## tantalum hemicarbide (Ta<sub>2</sub>C) [R-3m]
r2SCAN results
total magnetic moment per atom: 0.00 μ_B/atom

## Ru<sub>2</sub>Ba<sub>3</sub>O<sub>7</sub> [I4/mmm]
r2SCAN results
elongation of the Wulff shape: 1
equilibrium morphology flatness: 1.99
Wulff area fraction of the main facet family: 51 %
average surface energy of the equilibrium crystal shape: 0.71 J m-2
formation energy E<sub>f</sub> of 5 nm NPs: -2.099 eV atom⁻¹
relative area of the {001} form in the equilibrium morphology: 51 %